At the r2SCAN on r2SCAN+rVV10 geometries level, a Cl atom (bonded to Mo, and to Pd of the surface; one of 2 alike) of intact adsorbed MoO2Cl2 on Pd(111) (clean surface) (coverage 0.95 per nm²) (remark: at best metastable, as a reacted form is lower) shows a ground-state partial charge on Cl from Bader analysis of -0.47 e, a Bader charge on core-ionised Cl, counting the hole's positive charge of 0.00 e, a screening electrons gained by the adsorbate with the core hole (Bader count, which overstates charge transfer) of 0.65 and a highest minus lowest initial-state Cl 2p3/2 core-level shift (CLS) among like atoms of 0.07 eV. At the ωB97M-V//r2SCAN+rVV10 level, the reaction Hf* + 4 F* + 4 Hacac(g) → Hf vacancy + Hf(acac)4(g) + 4 HF(g) at a top Hf atom (originally bonded to 6 F) on HfF4(-111) (1.78 nm² cell) (remark: r2SCAN+rVV10 missed its lab check on which materials etch) shows an energy of the overall reaction per atom removed of 2.51 eV. According to HISS, Sn on Ga's site near the interface of amorphous Al2O3 on amorphous InGa3Zn2O8 (0.7 Å into the amorphous InGa3Zn2O8 from interface 1, at a site bonded to 4 O, Fermi level at the VBM of amorphous InGa3Zn2O8, against grey Sn and α-Ga) (remark: one site in one model; a hybrid's energy for a metal is a doubtful reference; not checked against measurements) has a defect formation energy in charge state +1 of -1.80 eV and a defect formation energy in charge state 0 of 2.23 eV. According to PBEsol, Nb cluster with 5 atoms on Rh(111) (lowest form found, unreacted with the surface) (remark: the same calculation in r2SCAN+rVV10 missed its lab check; the program warned about an electronic state) has a per-atom atomization energy of the supported cluster, to free atoms and the bare surface of 7.42 eV. According to RPBE at r2SCAN's lattice, the Si–vacancy complex (Si_In–V_In) in CuAu-type InGaAs2 (In and Ga in alternate (001) planes (the real alloy is mostly random), charge -1, Cs symmetry, local vibrational mode: the highest of 3) has a harmonic vibrational frequency (64-site supercell, single k-point) of 352 cm-1. At the optB88-vdW on rev-vdW-DF2 geometries level, an ordered monolayer of the thiol C6H6S (R-SH → RS* + ½ H2, R = phenyl) on adsorbate-free ZrN(100) (3.18 molecules per nm², 1 per cell) (remark: not checked against measurements; noisy by about 0.05 eV) shows a work function of the unfunctionalized surface of 2.70 eV. According to HSE06 ΔSCF on r2SCAN+rVV10 geometries, a C atom (in C5HF6O2; bonded to 3 F and C; one of 2 alike) of reacted hexafluoroacetylacetone (enol) (split into C5HF6O2 (on Cu) and H (on O)) on bare Cu2O(111) (coverage 0.81 per nm²) (remark: not checked against measurements; another termination may be more stable; the surface is metastable, as it has a lower form; includes a rearrangement of the slab; other products may be lower; less sure, as electrons probably drifted into a level that the hole pulls down) has a core-level shift of C 1s with respect to the C bonded to 3 F and C in gaseous hexafluoroacetylacetone, averaged over 2 such atoms of -1.44 eV. According to DD-PBE0, interstitial O in amorphous In-Zn oxide (In:Zn = 5:1) (at a site where it rests at charge 0 as a peroxide ion, with O bonded to In at 2.13 Å, In at 2.21 Å, and O bonded to In at 2.14 Å, In at 2.33 Å, In at 2.63 Å, Fermi level at the conduction band minimum, against ½O2) (remark: a learned potential made the glass; not checked against measurements, and a related check on crystals missed; one site in one model; includes a lasting rearrangement of the glass) has a formation energy in charge state -2 of -0.39 eV. According to rev-vdW-DF2, the band of the bend of OH bonded to two Al (one mode per cell) at the reacting site before the step O-MoCl4* + H2O → O-MoCl3(OH)* + HCl (earlier: MoCl5 binds at O-H and loses Cl as HCl) on OH-terminated α-Al2O3(0001) with 15.3 bridging OH nm⁻² (1.4 nm² cell) (remark: such values missed their lab check in r2SCAN+rVV10) has a harmonic frequency of 859 cm-1. According to ωB97M-V/SMD//B3LYP-D4, the aqueous cleavage of the Si-O bond of Si(OH)2F-OSiH3 (a cluster model of SiO2) by OH⁻ (4 further explicit waters, etchant at 1 mol/L, associative path) (remark: this method missed its lab check) has an E_el(reactant complex) − E_el(separated reactants) of -102.9 kJ mol⁻¹, a ΔE_elec of TS1 (Si–O formation, 2 H transfers) vs. separated reactants of -48.4 kJ mol⁻¹, an E_elec rel. to isolated reactants (INT, adduct) of -114.4 kJ mol⁻¹, an electronic energy of the silicon–oxygen bond cleavage transition state (TS2) referenced to the infinitely separated reactants of -70.1 kJ mol⁻¹ and an electronic energy of the post-reaction complex with respect to the separated reactants of -95.0 kJ mol⁻¹. According to r2SCAN+rVV10, a vacuum-separated Hf0.5Zr0.5O2 (011) slab containing 8 cation layers and constructed from the monoclinic structure (space group P21/c) (Hf and Zr in alternate planes, with 3 HCl taken up on each face per 38 Å² cell) (remark: not checked against measurements; some molecules are loosely bound and turn easily; sensitive to the arrangement of H) has a cation interlayer relaxation Δd_7,8 vs. bulk (counted from the higher-E_vac surface) of 5.9 %. At the HSE06 level, the In–Li complex (In_Hf–Li_i) in monoclinic hafnia (P2_1/c, monoclinic) (charge -1, spin 1/2, about C1 symmetry, nucleus: Li with 4 O at 1.88 to 1.96 Å, 1 In at 2.42 Å and 1 Hf at 2.53 Å, part of the defect, 2.53 Å from the atom with the most spin) (remark: this charge is never the stable one) shows a smallest-magnitude principal value of the ⁷Li hyperfine tensor of 0.69 MHz, an intermediate-magnitude principal value of the ⁷Li hyperfine tensor of -1.40 MHz and an A(⁷Li) principal value (largest in magnitude) of -1.96 MHz. At the r2SCAN + transition-state theory with a kT/h prefactor level, a Si dangling bond (backed by three Si) near the interface of Al2O3 on Si(001) (0.5 Å into the Si from interface 2, the lower (001) face of Si against Al2O3, total charge 0, reaction: Si-H + H′2 → Si-H′ + HH′) (remark: one path at one site in one model; the same calculation in HSE06 missed its lab check) shows a log10 of the ZPE-corrected forward rate constant in s⁻¹ at 125 °C of -19.0, a log10 of the ZPE-corrected forward rate constant in s⁻¹ at 400 °C of -5.7, a decadic logarithm of the ZPVE-corrected rate constant of the reverse reaction in s⁻¹ at 125 °C of -17.6 and a decadic logarithm of the ZPVE-corrected rate constant of the reverse reaction in s⁻¹ at 400 °C of -4.9. At the r2SCAN ΔSCF level, the Ti–C complex (Ti_Si–C_i) in 4H-silicon carbide (P6_3mc, hexagonal) (4H polytype, charge 0, on the Si site with 4 C at 1.88 to 1.89 Å and the C site with 4 Si at 1.89 Å, atom: C with 1 C at 1.34 Å, 1 Si at 1.73 Å and 1 Ti at 2.01 Å, part of the defect) (remark: such values missed their lab check; less sure, as charge may have moved towards the hole) shows a ΔE_B(C 1s) relative to the perfect-crystal C site average of 0.41 eV and a final-state relaxation contribution to the C 1s BE shift from the perfect-lattice C site average of -0.39 eV. According to HSE06, B on Si's site next to interstitial Na in alpha-quartz SiO2 (P3221) (charge -1, spin 1/2, about C1 symmetry, nucleus: B with 4 O at 1.44 to 1.51 Å, part of the defect, 5.3 Å from the atom with the most spin) (remark: this charge is never the stable one) has a ¹¹B nuclear quadrupole coupling eQV_zz/h of -0.72 MHz, a quadrupolar asymmetry parameter η_Q of 0.57 and a Voronoi spin population of the atom of 0.000 electrons. According to r2SCAN, an O2 molecule at an interstitial site in amorphous InGaZnO with an In:Ga:Zn ratio of 1:1:2 (at a site beside a void where it rests at charge 0 as a triplet O2 molecule, with O bonded to no metal, and O bonded to no metal, Fermi level at the conduction band minimum, against O2 gas) (remark: a learned potential made the glass; not checked against measurements, and a related check on crystals missed; without dispersion; one site in one model; includes a lasting rearrangement of the glass) has a formation energy in charge state -2 of -0.12 eV. At the r2SCAN on r2SCAN+rVV10 geometries level, a Ni atom (in C3NiO3; bonded to 3 C, and to 3 Pt of the surface) of the adsorbed product of the step Ni(CO)4 → Ni(CO)3* + CO* on Pt(111) (clean surface) (coverage 0.94 per nm²) (remark: the program warned about the relaxation's electronic state; the product may have lower forms) shows a ground-state partial charge on Ni from Bader analysis of 0.51 e, a Bader charge on core-ionised Ni, counting the hole's positive charge of 0.57 e and a screening electrons gained by the adsorbate with the core hole (Bader count, which overstates charge transfer) of 0.88. According to rev-vdW-DF2, the CH3O adsorbate on Ru(10-15) precovered with ethylcyclopentadienyl at an areal density of 1.8 nm⁻² (1.69 nm² cell) has a nearest-neighbour O_ads–Ru_surf distance of 2.08 Å, a length of the C–H bond in the adsorbed state of 1.10 Å and a length of the C–O bond in the adsorbed state of 1.43 Å. According to B3LYP-D4/C-PCM, the second intermediate in the aqueous cleavage of the Si-O bond of Si(C6H5)(OH)2-OSiH3 (a cluster model of a low-k film or a silane's monolayer) by water (3 further explicit waters, in pure water, associative path; at this point: adduct) has a d(Si–O) for the bond to the leaving group of 1.855 Å. At the rev-vdW-DF2 level, COOH adsorbed on Al/Cu-terminated θ-CuAl2(101) shows a nearest-neighbour O_ads–Al_surf distance of 1.83 Å, a nearest-neighbour C_ads–Cu_surf distance of 1.95 Å, a largest O-C bond length inside the adsorbate of 1.33 Å and a length of the O–H bond in the adsorbed state of 0.98 Å. At the PBEsol level, the amorphous phase of Ti45Al30N25 (melt-quenched) (remark: a learned potential made the glass) shows a typical N–N NN distance of 2.75 Å, a typical nearest-neighbour distance from N to Al of 2.71 Å, a typical nearest-neighbour distance from N to Ti of 1.99 Å, a typical Al–Al NN distance of 2.61 Å, a typical nearest-neighbour distance from Al to Ti of 2.69 Å and a typical Ti–Ti NN distance of 2.76 Å. At the r2SCAN+rVV10 level, the reaction SiH3* → SiH2* + H* (further dissociation; following SiH4 → SiH3* + H*; the grafted Si is bonded to one Al of the surface) on bare Al(111) (1.10 nm² cell) (remark: not checked against measurements; other bonds change too) shows a barrier for the reverse reaction of 0.29 eV. According to harmonic transition-state theory on rev-vdW-DF2, the reaction TaHCp2(NH)* → TaHCp2* + NH* on N-terminated ε-TaN(10-11) (remark: this method missed its lab check on barriers) has a decadic logarithm of the forward rate coefficient in s⁻¹ at 200 °C of 6.1, a decadic logarithm of the forward rate coefficient in s⁻¹ at 300 °C of 7.4 and a decadic logarithm of the forward rate coefficient in s⁻¹ at 400 °C of 8.3. According to PBEsol (partly with r2SCAN force constants) + T-matrix and Boltzmann transport, Al substituting for Zn (Al_Zn) in zinc-blende ZnTe (charge +1, no free-carrier scattering, 1e20 defects/cm³, 300 K, relaxation-time approximation) (remark: the same calculation in r2SCAN missed its lab check on dopants that give free carriers; the defect's scattering is probably a little low) has a phonon frequency at 50% thermal conductivity accumulation of 0.90 THz and a phonon mean free path (MFP) at which cumulative κ reaches 50% of the total of 560 nm.